DFT results

PBE run on YVSi₂ (space group Pmc2₁), (010) surface plane, 10.8 Å film finished: density of states within about 0.2 eV of the Fermi energy = 0.868 states/eV per atom
WC run on fcc Cu, (110) surface plane, 5.0 Å film finished: density of states within about 0.2 eV of the Fermi energy = 0.352 states/eV per atom
PBEsol run on MoP, (11-20) film, about 10 Å thick, with C for the outermost P finished: density of states within about 0.2 eV of the Fermi energy = 0.664 states/eV per atom
PBEsol run on ZrTiSi₂ (space group P2₁/m) finished: density of states within about 0.2 eV of the Fermi energy = 0.299 states/eV per atom
PBEsol run on LuYOsAg (space group F-43m), (110) surface, 4.8 Å film finished: density of states within about 0.2 eV of the Fermi energy = 0.588 states/eV per atom
PBEsol run on L12 Pt3Zn (space group Pm-3m), (111) surface, 8.9 Å film finished: density of states within about 0.2 eV of the Fermi energy = 0.957 states/eV per atom
r2SCAN+rVV10 run on TiSnS₃Se (space group Pm) finished: density of states within about 0.2 eV of the Fermi energy = 0.125 states/eV per atom
PBE run on hexagonal Ni₃Sn, (0001) surface plane, 6.3 Å film (remark: doubtful) finished: density of states within about 0.2 eV of the Fermi energy = 1.035 states/eV per atom
optB86b-vdW run on Au3Cu, (111) film, about 9 Å thick, with Mg for the outermost Au (remark: doubtful) finished: density of states within about 0.2 eV of the Fermi energy = 0.393 states/eV per atom
PBEsol run on MnPtSb, (110) thin film, about 11 Å thick finished: density of states within about 0.2 eV of the Fermi energy = 0.428 states/eV per atom, spin polarisation near the Fermi level = 34.97 %, largest local spin magnetic moment μ_spin = 3.910 μB
LDA run on TiTaSi2 (space group R-3m) finished: density of states within about 0.2 eV of the Fermi energy = 0.630 states/eV per atom, mean magnitude of the group velocity on the Fermi surface = 3.932 10⁵ m/s
r2SCAN run on IrNiGeSi (space group Pmm2) finished: density of states within about 0.2 eV of the Fermi energy = 0.280 states/eV per atom, mean magnitude of the group velocity on the Fermi surface = 5.707 10⁵ m/s